compound  symmetry  system  method  remark  result
Ni2NbAl  Fm-3m  -  RPBE  not checked against measurements; the lattice has imaginary phonons at 295 K in one or more functionals  Sharvin conductance per unit area through the (001) plane 0.549 ×10¹⁵ S/m²; Sharvin conductance per unit area through the (110) plane 0.576 ×10¹⁵ S/m²; Sharvin conductance per unit area through the (111) plane 0.599 ×10¹⁵ S/m²; orientation-averaged ballistic conductance per unit area 0.577 ×10¹⁵ S/m²
HfAs₂  Pnma, no. 62  r2SCAN-optimized geometry with lattice parameters b < a < c  HSE06  -  Sharvin conductance per unit area through the (001) plane 0.0465 ×10¹⁵ S/m²; Sharvin conductance per unit area through the (100) plane 0.0803 ×10¹⁵ S/m²; Sharvin conductance per unit area through the (010) plane 0.0628 ×10¹⁵ S/m²; Sharvin conductance per unit area through the (110) plane 0.0681 ×10¹⁵ S/m²; Sharvin conductance per unit area through the (101) plane 0.0708 ×10¹⁵ S/m²; Sharvin conductance per unit area through the (011) plane 0.0616 ×10¹⁵ S/m²
SnCu₄Sc  F4̄3m, no. 216  geometry optimized at the r²SCAN level  LAK  the lattice has imaginary phonons at 295 K in one or more functionals  Sharvin conductance per unit area through the (001) plane 0.548 ×10¹⁵ S/m²; Sharvin conductance per unit area through the (110) plane 0.576 ×10¹⁵ S/m²; Sharvin conductance per unit area through the (111) plane 0.592 ×10¹⁵ S/m²
ScRhGe  Pnma  r2SCAN structure, axes b < a < c  HSE06  -  Sharvin conductance per unit area through the (001) plane 0.202 ×10¹⁵ S/m²; Sharvin conductance per unit area through the (100) plane 0.181 ×10¹⁵ S/m²; Sharvin conductance per unit area through the (010) plane 0.247 ×10¹⁵ S/m²; Sharvin conductance per unit area through the (110) plane 0.229 ×10¹⁵ S/m²; Sharvin conductance per unit area through the (101) plane 0.203 ×10¹⁵ S/m²; Sharvin conductance per unit area through the (011) plane 0.247 ×10¹⁵ S/m²
W2CoB2  Immm  -  TASK  not checked against measurements  Sharvin conductance per unit area through the (111) plane 0.730 ×10¹⁵ S/m²; orientation-averaged ballistic conductance per unit area 0.707 ×10¹⁵ S/m²
LiTl  Pm-3m  r2SCAN structure  LAK  -  Sharvin conductance per unit area through the (001) plane 0.787 ×10¹⁵ S/m²; Sharvin conductance per unit area through the (110) plane 0.877 ×10¹⁵ S/m²; Sharvin conductance per unit area through the (111) plane 0.937 ×10¹⁵ S/m²
Bi₄Ba₃Li₄  Immm, no. 71  crystal structure from r²SCAN, cell edges a, b, c in order of increasing length  r2SCAN  without dispersion, so weakly bound layers or chains may lie too far apart  Sharvin conductance per unit area through the (111) plane 0.0659 ×10¹⁵ S/m²
Y3Ir  Pnma  r2SCAN structure, axes c < a < b  LAK  -  Sharvin conductance per unit area through the (001) plane 0.260 ×10¹⁵ S/m²; Sharvin conductance per unit area through the (100) plane 0.233 ×10¹⁵ S/m²; Sharvin conductance per unit area through the (010) plane 0.240 ×10¹⁵ S/m²; Sharvin conductance per unit area through the (110) plane 0.232 ×10¹⁵ S/m²; Sharvin conductance per unit area through the (101) plane 0.245 ×10¹⁵ S/m²; Sharvin conductance per unit area through the (011) plane 0.255 ×10¹⁵ S/m²
LiPd2Sn  Fm-3m  -  HSE06  not checked against measurements; the lattice has imaginary phonons at 295 K in one or more functionals  Sharvin conductance per unit area through the (001) plane 0.903 ×10¹⁵ S/m²; Sharvin conductance per unit area through the (110) plane 0.894 ×10¹⁵ S/m²; Sharvin conductance per unit area through the (111) plane 0.915 ×10¹⁵ S/m²; orientation-averaged ballistic conductance per unit area 0.903 ×10¹⁵ S/m²
NiW₃B₃  Cmcm, no. 63  crystal structure from r²SCAN, cell edges a, b, c in order of increasing length  HSE06  -  Sharvin conductance per unit area through the (111) plane 0.477 ×10¹⁵ S/m²
L12 SnPd₃  Pm3̄m, no. 221  geometry optimized at the r²SCAN level  r²SCAN with spin–orbit coupling  -  Sharvin conductance per unit area through the (001) plane 0.163 ×10¹⁵ S/m²; Sharvin conductance per unit area through the (110) plane 0.164 ×10¹⁵ S/m²; Sharvin conductance per unit area through the (111) plane 0.157 ×10¹⁵ S/m²
Sr₂LiGe₃  Fddd, no. 70  crystal structure from r²SCAN, cell edges a, b, c in order of increasing length  PBEsol  -  Sharvin conductance per unit area through the (001) plane 0.0541 ×10¹⁵ S/m²; Sharvin conductance per unit area through the (100) plane 0.0618 ×10¹⁵ S/m²; Sharvin conductance per unit area through the (010) plane 0.0795 ×10¹⁵ S/m²; Sharvin conductance per unit area through the (110) plane 0.0677 ×10¹⁵ S/m²; Sharvin conductance per unit area through the (101) plane 0.0618 ×10¹⁵ S/m²; Sharvin conductance per unit area through the (011) plane 0.0725 ×10¹⁵ S/m²
SrGaGe  P63/mmc  r2SCAN structure  r²SCAN with spin–orbit coupling  -  Sharvin conductance per unit area through the (0001) plane 0.312 ×10¹⁵ S/m²; Sharvin conductance per unit area through the (101̄0) plane 0.223 ×10¹⁵ S/m²; Sharvin conductance per unit area through the (112̄0) plane 0.223 ×10¹⁵ S/m²; Sharvin conductance per unit area through the (101̄1) plane 0.231 ×10¹⁵ S/m²
B1 YS  -  geometry optimized at the r²SCAN level  r²SCAN with spin–orbit coupling  -  Sharvin conductance per unit area through the (001) plane 0.701 ×10¹⁵ S/m²; Sharvin conductance per unit area through the (110) plane 0.759 ×10¹⁵ S/m²; Sharvin conductance per unit area through the (111) plane 0.780 ×10¹⁵ S/m²
In₄Li₅  P3̄m1, no. 164  geometry optimized at the r²SCAN level  PBEsol  -  Sharvin conductance per unit area through the (0001) plane 0.319 ×10¹⁵ S/m²; Sharvin conductance per unit area through the (101̄0) plane 0.317 ×10¹⁵ S/m²; Sharvin conductance per unit area through the (112̄0) plane 0.320 ×10¹⁵ S/m²; Sharvin conductance per unit area through the (101̄1) plane 0.315 ×10¹⁵ S/m²
InPtSc  P6̄2m, no. 189  geometry optimized at the r²SCAN level  HSE06  -  Sharvin conductance per unit area through the (0001) plane 0.636 ×10¹⁵ S/m²; Sharvin conductance per unit area through the (101̄0) plane 0.379 ×10¹⁵ S/m²; Sharvin conductance per unit area through the (112̄0) plane 0.378 ×10¹⁵ S/m²; Sharvin conductance per unit area through the (101̄1) plane 0.627 ×10¹⁵ S/m²
In₂IrBa  Cmcm, no. 63  geometry optimized at the r²SCAN level, axis convention a < c < b  r²SCAN with spin–orbit coupling  -  Sharvin conductance per unit area through the (001) plane 0.319 ×10¹⁵ S/m²; Sharvin conductance per unit area through the (100) plane 0.388 ×10¹⁵ S/m²; Sharvin conductance per unit area through the (010) plane 0.210 ×10¹⁵ S/m²; Sharvin conductance per unit area through the (110) plane 0.373 ×10¹⁵ S/m²; Sharvin conductance per unit area through the (101) plane 0.383 ×10¹⁵ S/m²; Sharvin conductance per unit area through the (011) plane 0.310 ×10¹⁵ S/m²
HfNi2Si2  I4/mmm  r2SCAN structure  LAK  -  Sharvin conductance per unit area through the (001) plane 0.904 ×10¹⁵ S/m²; Sharvin conductance per unit area through the (100) plane 0.684 ×10¹⁵ S/m²; Sharvin conductance per unit area through the (110) plane 0.650 ×10¹⁵ S/m²; Sharvin conductance per unit area through the (101) plane 0.729 ×10¹⁵ S/m²; Sharvin conductance per unit area through the (111) plane 0.663 ×10¹⁵ S/m²
CuY  Pm3̄m, no. 221  geometry optimized at the r²SCAN level  HSE06  -  Sharvin conductance per unit area through the (001) plane 0.595 ×10¹⁵ S/m²; Sharvin conductance per unit area through the (110) plane 0.660 ×10¹⁵ S/m²; Sharvin conductance per unit area through the (111) plane 0.688 ×10¹⁵ S/m²
SrPdIn2  Cmcm  r2SCAN structure, axes a < c < b  PBEsol  -  Sharvin conductance per unit area through the (001) plane 0.480 ×10¹⁵ S/m²; Sharvin conductance per unit area through the (100) plane 0.409 ×10¹⁵ S/m²; Sharvin conductance per unit area through the (010) plane 0.377 ×10¹⁵ S/m²; Sharvin conductance per unit area through the (110) plane 0.409 ×10¹⁵ S/m²; Sharvin conductance per unit area through the (101) plane 0.427 ×10¹⁵ S/m²; Sharvin conductance per unit area through the (011) plane 0.468 ×10¹⁵ S/m²
AlB2-type VB₂  -  -  r²SCAN with spin–orbit coupling  not checked against measurements  Sharvin conductance per unit area through the (0001) plane 1.17 ×10¹⁵ S/m²; Sharvin conductance per unit area through the (101̄0) plane 0.980 ×10¹⁵ S/m²; Sharvin conductance per unit area through the (112̄0) plane 0.983 ×10¹⁵ S/m²; Sharvin conductance per unit area through the (101̄1) plane 1.04 ×10¹⁵ S/m²; orientation-averaged ballistic conductance per unit area 1.03 ×10¹⁵ S/m²
orthorhombic PtSi  -  r2SCAN-optimized geometry with lattice parameters b < a < c  LAK  the lattice has imaginary phonons at 295 K in one or more functionals  Sharvin conductance per unit area through the (001) plane 0.398 ×10¹⁵ S/m²; Sharvin conductance per unit area through the (100) plane 0.459 ×10¹⁵ S/m²; Sharvin conductance per unit area through the (010) plane 0.426 ×10¹⁵ S/m²; Sharvin conductance per unit area through the (110) plane 0.436 ×10¹⁵ S/m²; Sharvin conductance per unit area through the (101) plane 0.456 ×10¹⁵ S/m²; Sharvin conductance per unit area through the (011) plane 0.435 ×10¹⁵ S/m²
Re₂C  P6₃/mmc, no. 194  -  PBEsol  not checked against measurements  Sharvin conductance per unit area through the (0001) plane 0.922 ×10¹⁵ S/m²; Sharvin conductance per unit area through the (101̄0) plane 0.514 ×10¹⁵ S/m²; Sharvin conductance per unit area through the (112̄0) plane 0.511 ×10¹⁵ S/m²; Sharvin conductance per unit area through the (101̄1) plane 0.576 ×10¹⁵ S/m²; orientation-averaged ballistic conductance per unit area 0.696 ×10¹⁵ S/m²
B2 RhY  Pm3̄m, no. 221  geometry optimized at the r²SCAN level  HSE06  -  Sharvin conductance per unit area through the (001) plane 0.481 ×10¹⁵ S/m²; Sharvin conductance per unit area through the (110) plane 0.510 ×10¹⁵ S/m²; Sharvin conductance per unit area through the (111) plane 0.522 ×10¹⁵ S/m²
Td-IrNbTe₄  -  crystal structure from r²SCAN, cell edges a, b, c in order of increasing length  HSE06  without dispersion, so weakly bound layers or chains may lie too far apart; its Fermi surface is small, so slight doping could change this greatly; this method found a gap on its coarse mesh, which may be false  Sharvin conductance per unit area through the (111) plane 0.0341 ×10¹⁵ S/m²
HfCuGa  P63/mmc  r2SCAN structure  r²SCAN with spin–orbit coupling  the lattice has imaginary phonons at 295 K in one or more functionals  Sharvin conductance per unit area through the (0001) plane 0.703 ×10¹⁵ S/m²; Sharvin conductance per unit area through the (101̄0) plane 0.629 ×10¹⁵ S/m²; Sharvin conductance per unit area through the (112̄0) plane 0.651 ×10¹⁵ S/m²; Sharvin conductance per unit area through the (101̄1) plane 0.700 ×10¹⁵ S/m²
SnPdCa  Pnma, no. 62  r2SCAN-optimized geometry with lattice parameters b < a < c  LAK  -  Sharvin conductance per unit area through the (001) plane 0.383 ×10¹⁵ S/m²; Sharvin conductance per unit area through the (100) plane 0.282 ×10¹⁵ S/m²; Sharvin conductance per unit area through the (010) plane 0.399 ×10¹⁵ S/m²; Sharvin conductance per unit area through the (110) plane 0.370 ×10¹⁵ S/m²; Sharvin conductance per unit area through the (101) plane 0.362 ×10¹⁵ S/m²; Sharvin conductance per unit area through the (011) plane 0.417 ×10¹⁵ S/m²
In₆Au₄Rb  P6̄m2, no. 187  geometry optimized at the r²SCAN level  PBEsol  -  Sharvin conductance per unit area through the (0001) plane 0.513 ×10¹⁵ S/m²; Sharvin conductance per unit area through the (101̄0) plane 0.363 ×10¹⁵ S/m²; Sharvin conductance per unit area through the (112̄0) plane 0.367 ×10¹⁵ S/m²; Sharvin conductance per unit area through the (101̄1) plane 0.486 ×10¹⁵ S/m²
Ir₂LaGe₂  P4/nmm, no. 129  geometry optimized at the r²SCAN level  r²SCAN with spin–orbit coupling  -  Sharvin conductance per unit area through the (001) plane 0.162 ×10¹⁵ S/m²; Sharvin conductance per unit area through the (100) plane 0.522 ×10¹⁵ S/m²; Sharvin conductance per unit area through the (110) plane 0.505 ×10¹⁵ S/m²; Sharvin conductance per unit area through the (101) plane 0.493 ×10¹⁵ S/m²; Sharvin conductance per unit area through the (111) plane 0.487 ×10¹⁵ S/m²
Zr4NiP  P4/mcc  r2SCAN structure  PBEsol  -  Sharvin conductance per unit area through the (001) plane 0.445 ×10¹⁵ S/m²; Sharvin conductance per unit area through the (100) plane 0.381 ×10¹⁵ S/m²; Sharvin conductance per unit area through the (110) plane 0.383 ×10¹⁵ S/m²; Sharvin conductance per unit area through the (101) plane 0.447 ×10¹⁵ S/m²; Sharvin conductance per unit area through the (111) plane 0.439 ×10¹⁵ S/m²
Bi₂AuLa  P4/nmm, no. 129  geometry optimized at the r²SCAN level  LAK  without dispersion, so weakly bound layers or chains may lie too far apart  Sharvin conductance per unit area through the (001) plane 0.226 ×10¹⁵ S/m²; Sharvin conductance per unit area through the (100) plane 0.401 ×10¹⁵ S/m²; Sharvin conductance per unit area through the (110) plane 0.355 ×10¹⁵ S/m²; Sharvin conductance per unit area through the (101) plane 0.383 ×10¹⁵ S/m²; Sharvin conductance per unit area through the (111) plane 0.348 ×10¹⁵ S/m²
KHg2-type Al₂Sr  -  geometry optimized at the r²SCAN level, axis convention a < c < b  LAK  -  Sharvin conductance per unit area through the (001) plane 0.0904 ×10¹⁵ S/m²; Sharvin conductance per unit area through the (100) plane 0.150 ×10¹⁵ S/m²; Sharvin conductance per unit area through the (010) plane 0.0797 ×10¹⁵ S/m²; Sharvin conductance per unit area through the (110) plane 0.138 ×10¹⁵ S/m²; Sharvin conductance per unit area through the (101) plane 0.140 ×10¹⁵ S/m²; Sharvin conductance per unit area through the (011) plane 0.0897 ×10¹⁵ S/m²